First-principles data

A (100) slab of magnesium molybdenum nitride (Mg₃MoN₄) (I4̄3m) (slab: large) was studied in the study of adsorption in HSE06 (starting from r2SCAN's structures), where its HSE06 adsorption energy of H equals -0.71 eV.